Calculated properties

## HfTi$_2$NbN$_4$ in #10
DFT-PBEsol results
volume: 10.1 Å3/atom